- alpha-quartz SiO2 (P3221), C on O's site next to interstitial H, charge 0, C1 symmetry: r2SCAN C–H bond length at the defect 1.086 Å, total magnetic moment (spin contribution) 1 μ_B